Simulation summary

With r2SCAN meta-GGA, we obtain for LaRhAg [Pmma] a mean Bader charge (La) of 1.48 e, a mean Bader charge (Rh) of -1.01 e and a mean Bader charge (Ag) of -0.48 e.

Calculations on C2H9N2O5PTi [P21/c] with r2SCAN+U+rVV10 yield a hole mass (along b) of 2.9 m_e, a hole mass (at 5° from the normal to the ab plane) of 4.2 m_e and a hole mass (at 5° from a) of 19 m_e.